We ran HSE06 on a (110)-oriented KTaN2 surface [I-42d, #122] (d_slab = 8.2 Å) and found that its valence band maximum below the vacuum level is 4.0 eV.
We ran HSE06 on a (11-20)-oriented LiTaO2 surface [P6_3/mmc, #194] (d_slab = 7.2 Å) and found that its valence band maximum below the vacuum level is 3.2 eV.
When a (010)-oriented La2YIn3Te6 surface [C2/m, #12] (d_slab = 20.0 Å) is calculated with r²SCAN+SOC, the valence band maximum below the vacuum level is 3.7 eV.
When P-site Se in a sheet of CaPS3 (1 out of 6) is calculated with PBEsol (remark: doubtful: the cell's symmetry or starting geometry may have kept it from a lower structure), the valence band maximum below the vacuum level is 5.9 eV.
We ran LDA on the (11-20) surface of Ge5Si4C [R3m] (7.6 Å film) and found that its valence band maximum below the vacuum level is 4.8 eV.
When a (100)-oriented MgZn2S3 surface [Cmc2_1, #36] (d_slab = 11.6 Å) is calculated with PBEsol+U, the valence band maximum below the vacuum level is 6.6 eV.
We ran TASK on a (100)-oriented CaGa2SiN4 surface [I-42m, #121] (d_slab = 4.9 Å) and found that its valence band maximum below the vacuum level is 4.7 eV.
When the (100) face of SrSeO3 (strontium selenite) [P2_1/m, #11] (d_slab = 16.9 Å) is calculated with HSE06, the valence band maximum below the vacuum level is 5.9 eV.
When a (010)-oriented PbN3Br surface [Pnma, #62] (d_slab = 6.3 Å) is calculated with HISS, the valence band maximum below the vacuum level is 6.7 eV.
When the (100) surface of AgTaO3 [P4/mbm] (8.3 Å film) is calculated with HSE06, the valence band maximum below the vacuum level is 7.1 eV.
When a (010)-oriented Ca2SnSe4 surface [Pbam, #55] (d_slab = 5.8 Å) is calculated with r2SCAN, the valence band maximum below the vacuum level is 5.4 eV.
We ran r2SCAN on a (11-20)-oriented ordered In0.8Ga0.2As0.6Sb0.4 surface [R3m, #160] (d_slab = 4.4 Å) and found that its valence band maximum below the vacuum level is 5.2 eV.